formula & space group & case & functional & shear modulus G [GPa] & Young's modulus E [GPa] \\
\hline
Cr3Ga & Pm-3n & - & r2SCAN meta-GGA & 71 & 169 \\
cubic Tl2SiF6 & #225 & - & r2SCAN+rVV10 & 7 & 18 \\
Ca3Gd2Nb5N10 & R-3m & - & r2SCAN meta-GGA & 142 & 349 \\
TlLu2CuS4 & R3m & - & r2SCAN+rVV10 & 35 & 89 \\
VB & Pnma & no spin & r2SCAN meta-GGA & 251 & 582 \\
Gd2Ir3BeSi4 & P-4m2 & - & r2SCAN meta-GGA & 89 & 226 \\
cubic Ti2OsIr & #225 & NM calculation & r2SCAN meta-GGA & 80 & 216 \\
trigonal GdTiTaO6 & #149 & - & r2SCAN meta-GGA & 73.6 & 192 \\
Na2ZnH4 & P21/m & - & r2SCAN meta-GGA & 9 & 23 \\
orthorhombic K2PdP2 & #63 & - & r2SCAN meta-GGA & 14 & 34 \\
orthorhombic Zr4Zn3Ga11 & #47 & - & DFT (PBE) & 37 & 99 \\
Pt5HgP & P4/mmm & - & r2SCAN meta-GGA & 57 & 157 \\
orthorhombic LaRu2B2 & #70 & NM calculation & r2SCAN meta-GGA & 58 & 158 \\
tetragonal ordered Ba0.5Sr0.5O & #123 & - & r2SCAN meta-GGA & 44 & 112 \\
trigonal LiC3I & #143 & - & r2SCAN+rVV10 & 38 & 94 \\
orthorhombic LiAlO2 & #59 & - & r2SCAN meta-GGA & 123 & 294 \\